Calculated properties

| formula | space group | case | functional | remark | result |
|---|---|---|---|---|---|
| Si3H8* → SiH3SiHSiH3* + H* over Si-terminated NiSi2(111) in the presence of 1.7 PF3 per nm² | - | 1.15 nm² of surface per periodic cell | harmonic transition-state theory on RPBE//rev-vdW-DF2 | - | log10 of the reactive sticking coefficient at 300 °C, neglecting site blocking by the layer -13.0 |
| the reaction CH2N(CH2)CH2* → CH2N(CH)CH2* + H* on Pt(111) | - | - | rev-vdW-DF2 | this method missed its lab check | intrinsic activation energy of the surface step, from the adsorbed reactant 1.59 eV |
| amorphous In-Ga oxide (In:Ga = 1:1) | - | Ga atom (bonded to 5 O; to 4 O without the defect; 2.49 Å from the defect) at interstitial H (charge +1; as a hydroxyl; nearest metals Ga at 2.5 Å, In at 2.6 Å, Ga at 2.6 Å, Ga at 2.7 Å and In at 2.8 Å) | r2SCAN meta-GGA | such values missed their lab check; a learned potential made the glass; includes a lasting rearrangement of the glass | ⁷¹Ga quadrupole coupling C_Q (eQV_zz/h) 17.0 MHz; asymmetry parameter η of the electric field gradient tensor 0.86 |
| hydroxylated (-111) surface of monoclinic HfO2 with 2.3 terminal and 2.3 bridging OH groups per nm² | - | C atom (in C7H11NZr; bonded to H, 2 C and Zr; one of 5 alike) of the adsorbed product of the step O-H* + O-Zr(C5H5)(NMe2)2* → (O)2Zr(C5H5)(NMe2)* + HNMe2 (earlier: ZrCp(NMe2)3 binds at O-H and loses NMe2 as HNMe2), adsorbed at a surface density of 0.76 × 10¹⁴ per cm² | HSE06 ΔSCF on r2SCAN+rVV10 geometries | not checked against measurements; the product may have lower forms | C 1s CLS vs. gaseous ZrCp(NMe2)3 (C bonded to H, 2 C and Zr) -0.45 eV |
| HfSiO4 | I41/amd | La on Hf's site next to interstitial H, charge +1, spin 1/2, about C1 symmetry, nucleus: Hf with 8 O at 2.03 to 2.30 Å, 2.08 Å from the atom with the most spin | PBEsol on HSE06 geometries | the defect's images may have set the spin's place; the isotropic part lacks core polarization | A_iso(¹⁷⁷Hf) -12.6 MHz; ¹⁷⁷Hf dipolar HFC A_dip (A∥ = A_iso + 2A_dip) -0.44 MHz |
| Ga vacancy near the interface between HfO2 and GaAs(110) | - | GaAs side of interface 2, 5.0 Å in, lower GaAs (110) face against HfO2, 4 As first neighbours | HISS | one site in one model; a metastable level in HSE06; the defect moves or rebonds away from this site; the same calculation in HSE06 missed its lab check | Et − Ev (+3/+2), GaAs 0.46 eV; Et − Ev (+1/0), GaAs 1.11 eV |
| bare monoclinic-phase ZrO2 (-111) substrate | - | O atom (bonded to H and O; donating an H bond to O) of intact adsorbed H2O2, adsorbed at a surface density of 0.75 × 10¹⁴ per cm² | r2SCAN ΔSCF on r2SCAN+rVV10 geometries | its lab check passed, but had no case like this; at best metastable, as a reacted form is lower; less sure, as electrons probably drifted into a level that the hole pulls down | EB(O 1s) (adsorbate-free surface E_vac = 0, calibrated to one experimental line) 538.13 eV; EB(O 1s) − EB(substrate O 1s) 2.98 eV; final-state relaxation term in BE(O 1s) − BE(substrate O 1s) 1.34 eV |
| α-cristobalite SiO2(101) surface with 4.9 single silanol groups per nm² | - | band of the rock of CH3 bonded to Al (mixed with the motion of the slab's own bonds; antisymmetric Al-O stretch of O bonded to two Al and C; the lower in wavenumber of 2 such; 6 modes per cell) at the reacting site after the step O-SiMe3* + [AlMe2(OiPr)]2 → O-Al2Me3(OiPr)2* + SiMe4 (earlier: SiMe3(NMe2) binds at O-H and loses NMe2 as HNMe2), cell covering 1.6 square nanometres | DFT (PBEsol) | not checked against measurements; the product may have lower forms; less sure, as it couples to atoms that were held; rough, from few k-points | per-cell infrared absorption intensity summed over x and y in the surface plane 400 km/mol |
| CH3 on PF3-precovered Mo(110) (3.6 PF3/nm²) | - | 1.12 nm² of surface per periodic cell | rev-vdW-DF2 | this method missed its lab check on clean surfaces | binding energy to the surface (negative if bound) -2.76 eV; change in adsorption energy relative to the clean surface (positive = weaker binding) -0.08 eV |
| reaction Al(N(CH3)2)(C2H5)2* → Al(N(CH3)2)(C2H5)* + C2H5* on D023-ZrAl3(110) | - | - | non-spin-polarized r2SCAN+rVV10//rev-vdW-DF2 | the same calculation in rev-vdW-DF2 missed its lab check; these minima needn't be the lowest | ETS − E_min, with min the local minimum just before the transition state 0.253 eV; intrinsic reverse barrier from the local minimum adjoining the transition state on the product side 0.241 eV |
| clean Al(111) | - | Cl atom (bonded to W, and to Al of the surface; one of 4 alike) of intact adsorbed WCl5, adsorbed at a surface density of 0.91 × 10¹⁴ per cm² | RPBE ΔSCF on r2SCAN+rVV10 geometries | not checked against measurements; may be in another magnetic state | Cl 2p3/2 binding energy shift relative to Cl bonded to H in gas-phase HCl (work function of the adsorbate-free surface added) -4.93 eV |
| Tc-doped 2H-WSe2 (P63/mmc) with 4.17% of W sites substituted (6.7×10²⁰ cm⁻³) | - | bulk layered host, neutral dopants in periodic supercell geometry, lattice held at undoped r2SCAN+rVV10 values, site sym. mm2, w/o SOC | r2SCAN on r2SCAN+rVV10 geometries | not checked against measurements; another form is close in energy, and other methods may prefer it; other states lie between the host-like edges | computed bandgap shift upon doping, measured between the host-like band edges 0.020 eV |
| reduced-density amorphous InGaZnO4 (ρ = 5.24 g cm⁻³) | - | Ga atom (with a share of the trapped electrons; neighbours O at 1.86, 1.88 and 1.89 Å; nearest metal Zn at 2.59 Å; 1.56 Å from the defect) at an O vacancy with one H 2.4 Å away (charge -1; as H on metal; the missing O was bonded to 1 Ga and 2 Zn; the metals nearest to the vacant site are Zn at 1.5 Å, Ga at 1.6 Å, Zn at 1.6 Å, Zn at 3.5 Å and Ga at 3.6 Å) | r2SCAN meta-GGA | not checked against measurements; a learned potential made the glass; metals trap two of the electrons, and in HSE06 such forms are almost never as stable as charge +1; without the cell's charged background, about 0.2 eV higher per unit of positive charge; with the core hole its sign may differ | initial-state Ga 1s core-level binding energy shift relative to the Ga average in the defect-free film -0.44 eV; initial-state Ga 1s core-level binding energy shift relative to the same atom in the defect-free structure 0.30 eV |
| a-Al2O3/a-SiO2 interface with a nearby oxygen vacancy | - | 6.1 Å into the amorphous SiO2 from interface 1, total charge 0, reaction: among the atoms of Si-Si + H2O, a step that breaks O-H and forms Si-H | RPBE | one path at one site in one model; may include a change elsewhere in the stack; the start is hardly a minimum; not checked against measurements | energy of reaction (final minus initial state) -2.94 eV |
| additional yttrium atom in an amorphous Si-rich SiN:H matrix with 13 atomic percent hydrogen | - | charge state +1, EF at midgap, averaged over the lowest-energy site of each cell | r2SCAN meta-GGA | not checked against measurements; the glass is a bond-switching model | dissolution energy relative to bulk Y -1.31 eV; E_sol vs. isolated Y atom -5.42 eV |
| clean Ir(111) | - | N atom (bonded to C and Ta, and to Ir of the surface) of intact adsorbed Ta(NtBu)(NEt2)3, adsorbed at a surface density of 0.63 × 10¹⁴ per cm² | r2SCAN+rVV10 | - | N–C bond length 1.50 Å; N–Ta bond length 1.92 Å; interatomic distance of the N-Ir bond (adsorbate to substrate) 2.17 Å; height z (z = 0 at the top heavy atom of the adsorbate-free surface) 2.4 Å |
| the reaction SiBr3CH3* → SiBr2CH3* + Br* on Si-terminated hexagonal MoSi2(10-11) | - | - | RPBE//rev-vdW-DF2 | the surface itself rearranges; the reactant is unbound in this method, so this means little | intrinsic activation energy of the surface step, from the adsorbed reactant 1.10 eV |
| gaseous GeF4 | - | name: germanium tetrafluoride | binary-encounter-Bethe (BEB) theory on G0W0 levels//ωB97X-D3(BJ) | this method missed its lab check | peak total electron-impact ionisation cross-section 6.90 Å² |
| α-Al2O3 | - | Pd atom occupying an Al lattice site, charge -1, spin 1, about C3 symmetry, nucleus: Al with 6 O at 1.81 to 1.99 Å, 3.56 Å from the atom with the most spin, mean of 3 alike | r2SCAN on HSE06 geometries | the isotropic part lacks core polarization | ²⁷Al isotropic hyperfine coupling constant 1.19 MHz; ²⁷Al anisotropic hyperfine constant b (A∥ = a + 2b) 0.49 MHz |
| zero-bias MIM junction of FE ZrO2(111) (Pca2_1) with Ru(0001) on both sides | - | 6 cation planes thick, hcp Ru strained to fit the film, abrupt single-domain model, polarization counted from cubic fluorite, with 1 O added for each outermost cation at its top interface, at the top electrode | PBEsol with a finer k-mesh on r2SCAN+rVV10 geometries | the same calculation in r2SCAN+rVV10 missed its lab check; includes any change in the interface's bonding | change in electron barrier height on polarisation reversal (pointing away from the electrode minus towards it) 0.28 eV |
| gas-phase ligand-exchange reaction WOF4 + SiH2I2 → WOF3I + SiH2FI | - | - | ωB97M-V//ωB97X-D3(BJ) | not checked against measurements | reaction enthalpy ΔHr (298 K) -13.3 kJ mol⁻¹; Gibbs free energy change for the reaction at 100 °C and 1 bar -20.0 kJ mol⁻¹; Gibbs free energy change for the reaction at 200 °C and 1 bar -21.8 kJ mol⁻¹; Gibbs free energy change for the reaction at 300 °C and 1 bar -23.6 kJ mol⁻¹; Gibbs free energy change for the reaction at 400 °C and 1 bar -25.4 kJ mol⁻¹ |
| aqueous conversion of [Co(C5H7O2)(H2O)4]²⁺ (octahedral, singlet, ligand bound by 2 carbonyl O) to [Co(C5H7O2)(H2O)4]²⁺ (octahedral, quintet, ligand bound by 2 carbonyl O) | - | ligand, in any protonation state: acetylacetonate | PBE0-D3(BJ)/SMD//B3LYP-D4 with no outer waters | not checked against measurements | standard Gibbs energy change at 25 °C -37.7 kJ mol⁻¹ |
| Ta2Si | I4/mcm | free-standing 0.63 nm diameter [100] nanowire, 12 atoms per repeat, as Ta8Si4 | PBEsol on rescaled r2SCAN geometries | not checked against measurements | formation energy per atom relative to the parent bulk crystal at 0 K 1.893 eV/atom; effective surface energy γ_eff at 0 K (excess energy per nominal area) 3.01 J/m2 |
| gaseous InMe2(CH2tBu) | - | name: dimethyl(neopentyl)indium | binary-encounter-Bethe (BEB) theory on G0W0 levels//ωB97X-D3(BJ) | this method missed its lab check | peak total electron-impact ionisation cross-section 26.4 Å² |
| an adlayer of Cp on Rh(100) | - | 1.82 nm² cell | r2SCAN+rVV10//rev-vdW-DF2 | not checked against measurements; a forced packing, past saturation | average formation energy per adsorbate at a coverage of 3.9 nm⁻², relative to gas-phase CH4 and H2 4.64 eV |
| gaseous Hf(NMe2)3(OAc)⁻ | - | doublet, anion of: (acetato)tris(dimethylamido)hafnium | ωB97X-D3(BJ) | the ion is at best metastable | ZPVE 7.979 eV |
| a-InZnO (In:Zn = 2:1) | - | O atom (bonded to 1 In and 3 Zn; 3.56 Å from the defect) at interstitial H (charge -1; as H on metal; nearest metals Zn at 1.7 Å, In at 1.9 Å, Zn at 2.8 Å, Zn at 3.0 Å and Zn at 3.4 Å) | r2SCAN meta-GGA | not checked against measurements; a learned potential made the glass; usually not the lowest form at this charge; includes a lasting rearrangement of the glass; without the cell's charged background, about 0.2 eV higher per unit of positive charge; with the core hole its sign may differ | initial-state O 1s core-level binding energy shift relative to the O average in the defect-free film -0.20 eV; initial-state O 1s core-level binding energy shift relative to the same atom in the defect-free structure 0.10 eV |
| near-interfacial oxygen vacancy in the Al2O3/Si(001) system | - | 1.0 Å into the amorphous Al2O3 from interface 2, the lower (001) face of Si against Al2O3, at a site bonded to 2 Al + 1 Si, Fermi level at the VBM of Si, against O2 molecules | HSE06 hybrid DFT | one site in one model; a lower structure may be missing; not checked against measurements | formation energy (q = +2) 5.28 eV |
| amorphous Ga-Zn oxide (Ga:Zn = 1:5) | - | O atom (bonded to 4 Zn; 2.46 Å from the defect) at an O vacancy holding one H (charge -1; as H on metal; the missing O was bonded to 1 Ga and 3 Zn; nearest metals Ga at 1.6 Å, Zn at 1.7 Å, Zn at 2.1 Å, Zn at 2.2 Å and Zn at 3.0 Å) | LAK on r2SCAN geometries | such values missed their lab check; a learned potential made the glass; it may ionize in a larger cell; metals trap two of the electrons, and in HSE06 such forms are almost never as stable as charge +1 | ¹⁷O C_Q 2.28 MHz |
| Ru(cyclo[CCHCHCHCHCH]) adsorbed on Ru/Si-terminated CsCl-type RuSi(110) precovered with 14.4 Si per nm² | - | 0.97 nm² of surface per periodic cell | r2SCAN+rVV10//rev-vdW-DF2 | the same calculation in rev-vdW-DF2 missed its lab check on clean surfaces; the surface itself rearranges; it binds differently on the clean surface | change in adsorption energy relative to the clean surface (positive = weaker binding) -1.54 eV |
| reaction Ru(EtCp)2* → Ru(EtCp)* + (EtCp)* on Ru(10-15) precovered with 11.8 H per nm² | - | 1.69 nm² of surface per periodic cell | harmonic transition-state theory on RPBE//rev-vdW-DF2 | an adsorbate's ring lies on the surface, and has nearly left its metal; an adsorbed state may be short-lived; may be too fast, as any rise to the separated fragments isn't counted; the reactant is unbound in this method, so this means little | log10 of the forward rate coefficient in s⁻¹ at 200 °C 7.4; log10 of the forward rate coefficient in s⁻¹ at 300 °C 8.4; log10 of the forward rate coefficient in s⁻¹ at 400 °C 9.1 |
| single Si adatom on 4H-SiC(0001), with one H on each top Si atom | - | - | transition-state theory on PBEsol | the same calculation in r2SCAN+rVV10 missed its lab check on barriers; the adatom is metastable, as it's lower once it enters or rearranges the surface; it has partly or wholly broken a bond of the surface; the prefactor is assumed, and may be tenfold off | adatom hop rate per path along the easy diffusion direction at 25 °C 0.030 s⁻¹; adatom hop rate per path along the easy diffusion direction at 100 °C 28 s⁻¹; adatom hop rate per path along the easy diffusion direction at 250 °C 75000 s⁻¹; adatom hop rate per path along the easy diffusion direction at 400 °C 6.4e+06 s⁻¹ |